Calculated properties

Task: estimate the HSE result for an O vacancy near the interface of amorphous La2O3 on amorphous HfO2 (4.1 Å into the amorphous HfO2 from interface 2, at a site bonded to 3 Hf) (remark: one site in one model; a metastable level; the glass itself may hold the carrier; this method missed its lab check).
Answer: (0/-1) charge transition level above the VBM of amorphous La<sub>2</sub>O<sub>3</sub> 4.25 eV, E<sub>CBM</sub>(a-La<sub>2</sub>O<sub>3</sub>) − ε(0/-1) 0.47 eV, (0/-1) charge transition level above the VBM of amorphous HfO<sub>2</sub> 5.00 eV, E<sub>CBM</sub>(a-HfO<sub>2</sub>) − ε(0/-1) 0.56 eV, (-1/-2) charge transition level above the VBM of amorphous La<sub>2</sub>O<sub>3</sub> 4.17 eV and E<sub>CBM</sub>(a-La<sub>2</sub>O<sub>3</sub>) − ε(-1/-2) 0.56 eV

Q: What does harmonic transition-state theory on optB88-vdW//rev-vdW-DF2 give for adsorbed Ta(CH<sub>3</sub>)<sub>3</sub>Cl<sub>2</sub> reacting with adsorbed H to give adsorbed Ta(CH<sub>3</sub>)<sub>3</sub>Cl plus adsorbed HCl on the Al-terminated (110) surface of Al<sub>3</sub>Ta precovered with 17.2 H per nm² (slab cell with a surface area of 1.4 nm²) (remark: the same calculation in rev-vdW-DF2 missed its lab check on clean surfaces' barriers; the surface itself rearranges; the layer rearranges into a higher form than its reference, and a lower one may exist; the barrier may be too high, as the path starts above the reactants' lowest state; the search may have missed a lower arrangement of the layer; may include a further rebuilding of the surface; the path's real top is probably higher; a lower path may have been missed; only an estimate, as no saddle converged; may be too fast, as any rise to the separated fragments isn't counted)?
A: The 200 °C forward rate constant per site at unit coverages, log10(k/s⁻¹) is -22.8, the 300 °C forward rate constant per site at unit coverages, log10(k/s⁻¹) is -16.1 and the 400 °C forward rate constant per site at unit coverages, log10(k/s⁻¹) is -11.4.

Task: estimate the r2SCAN+rVV10 result for the band of the antisymmetric Mo-O stretch of O bonded to Mo (mixed with the bend of OH bonded to Si; one mode per cell) at the reacting site after the step O-H* + MoO2Cl2 → O-MoO2Cl* + HCl on OH-terminated Si(111) (one OH per surface Si atom) (1.2 nm² per periodic cell) (remark: an idealized termination; the product may have lower forms).
Answer: average bond length for the stretching mode 1.704 Å, Cartesian IFC between the bonded atoms in the bond direction 45.2 eV/Å² and portion of the band attributable to the stated motion 49 %

Task: estimate the HSE06 at r2SCAN's lattice result for B on the Al site adjacent to Y on the Al site in AlN (q = -1, point group Cs).
Answer: shortest B–N bond length at the defect 1.519 Å

Q: What does G0W0@ωB97X-D3(BJ)//ωB97X-D3(BJ) give for gaseous BMe2(OMe) (name: methoxydimethylborane)?
A: The electron binding energy of occupied level 1, numbered downward from the highest with degenerate levels taken together is 10.8 eV, the electron binding energy of occupied level 2, numbered downward from the highest with degenerate levels taken together is 11.5 eV, the electron binding energy of occupied level 3, numbered downward from the highest with degenerate levels taken together is 12.4 eV, the electron binding energy of occupied level 4, numbered downward from the highest with degenerate levels taken together is 13.2 eV, the electron binding energy of occupied level 5, numbered downward from the highest with degenerate levels taken together is 13.6 eV and the electron binding energy of occupied level 6, numbered downward from the highest with degenerate levels taken together is 13.8 eV.

Task: estimate the HISS result for Ga on the Hf site adjacent to an O vacancy in HfZrO<sub>4</sub> (Pc, monoclinic) (O site, 2 Hf + 1 Zr neighbours at a mean 2.11 Å, net moment 0 μB at charge -1 and 1 μB at charge -2) (remark: the host also self-traps holes; such values missed their lab check).
Answer: vertical optical emission energy, defect to valence band, charge -2 before capture 4.87 eV

Q: What does PBE0-D3(BJ) on r2SCAN+rVV10 geometries give for the reaction Se-Se + HCl → Se-Cl + H-Se of one molecule with one Se-Se bond in As<sub>2</sub>Se<sub>3</sub> in non-crystalline form (at one 2.35 Å bond picked for a low transition state and for a low product, with the attacked Se bonded to 1 Se and 1 As, and the leaving Se to 1 Se and 1 As at an angle of 92° to the bond) (remark: a learned potential made the glass; the highest of 2 saddles)?
A: The computed band gap E<sub>g</sub> at Γ for the transition structure is 2.53 eV.

Task: estimate the ωB97M-V/SMD//B3LYP-D4 with no outer waters result for the aqueous conversion of [Y(C2H6O7P2)(H2O)7]⁺ (capped square antiprismatic, singlet, ligand bound by 2 phosphoryl O, protonated at alcohol O and phosphoryl O ×2) to [Y(C2H6O7P2)(H2O)5]⁺ (capped trigonal prismatic, singlet, ligand bound by 2 phosphoryl O, protonated at alcohol O and phosphoryl O ×2) (balanced by liquid water; ligand, in any protonation state: 1-hydroxyethane-1,1-diphosphonate) (remark: not checked against measurements).
Answer: standard-state Gibbs free energy change (25 °C) -9.3 kJ/mol

Task: estimate the r²SCAN result for an O atom (bonded to 1 In, 1 Ga and 2 Zn; 3.15 Å from the defect) at interstitial H (charge -1; as H on metal; nearest metals In at 1.9 Å, In at 2.5 Å, In at 2.5 Å, Zn at 2.5 Å and Ga at 2.7 Å) in amorphous In-Ga-Zn oxide (In:Ga:Zn = 2:1:3) (remark: such values missed their lab check; a learned potential made the glass; usually not the lowest form at this charge).
Answer: C_Q(¹⁷O) -2.15 MHz and EFG tensor asymmetry 0.76

Q: What does HSE give for a vacancy of C next to a vacancy of C in C (Fd-3m) (net spin 2 μB at charge 0 and 1 μB at charge -1) (remark: the spin is unsure; may be a broken-symmetry spin state)?
A: The transition level ε(0/−) measured from the VBM is 2.33 eV and the transition level ε(0/−) measured down from the CBM is 2.97 eV.

Task: estimate the TASK on r2SCAN+rVV10 geometries result for a short-circuited Pt(001)/BaTiO<sub>3</sub>(001)/Pt(001) capacitor with a tetragonal P4mm film (17 cation planes, BaO-terminated, fcc Pt strained to the film, abrupt single-domain model, Sr in place of all the outermost cations at the top interface, polarized toward the top interface) (remark: not checked against measurements).
Answer: normal component of the electric field within the film (negative if directed against the polarisation) -0.3 MV/cm

Task: estimate the rev-vdW-DF2 result for the reaction Zr(N(CH3)2)4* → Zr(N(CH3)2)3* + N(CH3)2* on Al-terminated D023-ZrAl3(110) (remark: this method missed its lab check).
Answer: reaction barrier measured from the adsorbed reactant 0.17 eV and transition-state energy referenced to the vapor-phase reactant -2.40 eV